DFT results

crystal & space group & system & method & result \\
\hline
trigonal CdHg2Zn5S8 & P3m1 & point defect Cl_{S} (site 5 of 8), 1 in 24 & r2SCAN meta-GGA & a-axis lattice constant 3.928 Å; c-axis length 26.42 Å; avg. dopant–NN distance (4 neighbors) 2.658 Å; change in average atomic volume 1.339 % \\
triclinic Ta2W2Se5Te3 & P1 & - & r2SCAN+rVV10 & a-axis lattice constant 3.474 Å; lattice parameter b 6.015 Å; c-axis length 13.90 Å \\
monoclinic Cd3ZnSe4 & Pm & - & r2SCAN meta-GGA & a-axis lattice constant 6.960 Å; lattice parameter b 4.237 Å; c-axis length 7.385 Å \\
monoclinic Cs2BaCd2Se4 & C2/m & point defect S_{Se} (3-fold site), 1 in 12 & HSE06 hybrid DFT & a-axis lattice constant 17.45 Å; lattice parameter b 4.532 Å; c-axis length 8.745 Å; avg. dopant–NN distance (3 neighbors) 2.642 Å; change in average atomic volume -0.605 % \\
La5Pd2Au & I4/mcm & - & r2SCAN meta-GGA & a-axis lattice constant 8.310 Å; c-axis length 12.99 Å \\
orthorhombic Hf3TiO8 & Immm & - & DFT (PBEsol) & a-axis lattice constant 6.276 Å; lattice parameter b 6.727 Å; c-axis length 6.730 Å; volumetric mass density 8.314 g/cm3; mean nearest-neighbour distance 2.008 Å; average distance d_avg from Hf to the 6 nearest atoms 2.070 Å \\
Hf4IrAu & P4/mmm & In substituting for Au, 25% In & r2SCAN meta-GGA & a-axis lattice constant 3.256 Å; c-axis length 11.18 Å; avg. dopant–NN distance (12 neighbors) 3.098 Å; change in average atomic volume 1.131 % \\
MgHfFe4 & F-43m & Zr substituting for Hf, 1 in 4 & r2SCAN meta-GGA & a-axis lattice constant 6.990 Å; avg. dopant–NN distance (16 neighbors) 2.942 Å; change in average atomic volume 0.413 % \\
L21 MnCo2Sn & - & point defect Bi_{Co}, 1 in 16 & r2SCAN meta-GGA & a-axis lattice constant 6.087 Å; avg. dopant–NN distance (8 neighbors) 2.853 Å; change in average atomic volume 7.052 % \\
Cu3Al4 & R-3m & Sn substituting for Al (next to 6 Al and 6 Cu), 2.78% Sn & r2SCAN meta-GGA & a-axis lattice constant 2.803 Å; c-axis length 43.01 Å; avg. dopant–NN distance (12 neighbors) 2.780 Å; change in average atomic volume 1.183 % \\
GaAl2P2Sb & Imm2 & Se substituting for Sb, 1 in 5 & r2SCAN meta-GGA & a-axis lattice constant 3.991 Å; lattice parameter b 3.995 Å; c-axis length 17.11 Å; avg. dopant–NN distance (4 neighbors) 2.545 Å; change in average atomic volume -1.547 % \\
Ti2Si3 & Fmmm & - & r2SCAN meta-GGA & a-axis lattice constant 6.890 Å; lattice parameter b 7.053 Å; c-axis length 12.05 Å \\